Computed values

PET-OMat-S (machine-learned potential) gives the Ru_Ag^{0} defect in Al4AgCoRu2 [R-3m, rhombohedral] (32-atom cell, chemical potentials of the pure elements) a formation energy of -2.0 eV.